Calculated properties

Task: estimate the DFT-PBEsol result for F4La3NdS4 in No. 107.
Answer: volume per atom 18.1 Å^3/atom

Q: What does DFT (LDA) give for a (11-20) slab of NSc2 in No. 166 (film thickness 9.6 Å)?
A: The calculated bandgap energy is 0.00 eV.